Computed values

At the r2SCAN+rVV10 level, (Nd, H) co-doped anatase TiO$_2$ (1 Nd_Ti + 1 H_i in 8 f.u.) (most favorable arrangement found, P1 symmetry, no external stress, a ≤ b in the ideal anatase frame) (remark: not checked against measurements; the cell is polar, so this may be a frozen ferroelectric's response; includes local shifts around the defects) shows an ionic contribution to the polarization based on formal charges of 6.5 μC cm⁻². According to RPBE//r2SCAN+rVV10, the etch step (*O)2SiF2 + CF4(g) → (*O)SiF3 + *OCF3 (CF4 breaking the Si-O back bond; once the site has reacted with 1 HF) on OH-terminated amorphous SiO$_2$ (4.1 OH nm⁻²) (Si site, starting coordination 2 F (1.57, 1.58 Å) + 2 O (1.60, 1.61 Å), rupture of the 1.61 Å bond, lateral cell area 1.45 nm²) (remark: r2SCAN+rVV10 missed its lab check on barriers; one patch of a glass that a learned potential made; one site of one small amorphous model; the surface is metastable, as it has a lower form) has an activation barrier relative to the adsorbed reactants of 2.99 eV, a relative TS energy (separated reactants = 0) of 3.45 eV, a reverse barrier height of 3.42 eV and an overall energy barrier (largest rise from any state to a later one) of 3.45 eV. According to r2SCAN+rVV10, the (-201) surface of θ (C2/m) Al2O3 (bare, lowest termination found) (remark: not checked against measurements) has a surface energy of 1.63 J/m². At the DFT-r2SCAN level, wurtzite Al0.67Sc0.33N with Be on 8.33% of the cation sites and O on 8.33% of the anion sites (stress-free, one quasi-random Al28Sc16Be4N44O4 cell, lowest unconstrained path found for polarization reversal in 48 formula units) (remark: not checked against measurements) shows a ferroelectric switching barrier of 48.7 meV per formula unit. According to r2SCAN+rVV10, the reaction Si-C + H2O → Si-OH + H-C of one molecule with one Si-C bond in H-containing amorphous SiOCN (11 at.% H, simulated as Si$_{40}$O$_{40}$N$_{18}$C$_{10}$H$_{14}$) (at one 1.88 Å bond picked as typical, with the attacked Si bonded to 2 O, 1 N and 1 C, and the leaving C to 4 Si at angles of 105°, 111° and 122° to the bond) (remark: this method missed its lab check on reaction energies; the glass is a bond-switching model; other bonds change too) has a ΔE$_{rxn}$ (vs. free molecule + empty glass, negative = favourable) of -0.24 eV. According to transition-state theory on optB88-vdW//r2SCAN+rVV10, the reaction [C8H20NSi]* + HfCp(NMe2)3 → NMe2* + [C8H20NSi]Hf(C5H5)(NMe2)2* (HfCp(NMe2)3 = (cyclopentadienyl)tris(dimethylamido)hafnium) at a full inhibitor layer of butyl(dimethylamino)dimethylsilane (bound by SiMe2(nBu)(NMe2) → SiC8H20N* + ½ H2; 2.0 per nm²) on bare W(110) (1.48 nm² cell, gas at 10 Pa) (remark: not checked against measurements; a structure isn't fully relaxed; from a constrained structure, not a true saddle; with estimated vibrations) has a log10 of the forward rate constant from the adsorbed state (s⁻¹) at 250 °C of -37.8. According to r2SCAN ΔSCF on r2SCAN+rVV10 geometries, a C atom (in C6H6Mo; bonded to H, 2 C and Mo; one of 6 alike) of reacted Mo(C6H6)2 (split into C6H6Mo (on Mo and O) and C6H6 (with no bond to the surface)) on O-covered Mo(110) (0.50 ML, threefold sites, 2×1) (adsorption density 0.89 nm⁻²) (remark: not checked against measurements; other products may be lower) has a core-level C 1s binding-energy shift (relative to C bonded to H, 2 C and Mo in gaseous Mo(C6H6)2, after adding the adsorbate-free surface's work function) of -0.20 eV, an initial-state part of the C 1s shift (relative to C bonded to H, 2 C and Mo in gaseous Mo(C6H6)2, after adding the adsorbate-free surface's work function) of 1.84 eV and a final-state (screening) part of the C 1s shift (relative to C bonded to H, 2 C and Mo in gaseous Mo(C6H6)2, after adding the adsorbate-free surface's work function) of -2.04 eV. At the DFT-HSE06 level, V_O + 2 F near the a-HfO$_2$/a-InGa$_3$Zn$_2$O$_8$ interface (within non-crystalline HfO$_2$, 1.0 Å from interface no. 1) (remark: one site in one model; one charge is only metastable; the glass itself may hold the carrier; this method missed its lab check) shows a trap energy E$_T$ − E$_V$ for the +1/0 transition, with respect to the a-InGa$_3$Zn$_2$O$_8$ valence band of 0.25 eV.